| formula | symmetry | method | remark | formation energy referenced to the Pmm2 phases of Au3Ag and Ni3Ag [meV per atom] | Hill-averaged Poisson ratio | polycrystalline longitudinal sound velocity [km/s] | transverse acoustic velocity vT in polycrystalline form [km/s] | θD from the mean sound velocity [K] |
|---|---|---|---|---|---|---|---|---|
| Ni3Au3Ag2 | Fmm2, #42 | r²SCAN | doubtful | 79.58 | 0.396 | 3.762 | 1.563 | 213.6 |